* SiC (space group F-43m), Si-site N at the Si core of the 90° Lomer dislocation, Burgers vector 1/2⟨110⟩, line along ⟨110⟩, glide plane (001), core structure: 5/7 ring, one defect per 12.3 Å of line: r²SCAN (remark: the crystal between the cell's cores is strongly sheared) d_NN(N) at the dislocation core, q = +1 1.59 angstrom, Löwdin atomic charge of N at the dislocation core (defect charge state +1) -0.14 e, distance from the dislocation core center to the most stable site, q = +1 2.6 angstrom, excess Voronoi cell volume in the defect-free core at its preferred segregation site (charge state +1) 13.5 %